First-principles data

r2SCAN meta-GGA gives tetragonal LaCoNb<sub>2</sub>O<sub>7</sub>Br (#123) (-1.5% isotropic strain within the (001) plane) a cell volume per atom of 15 A^3/atom.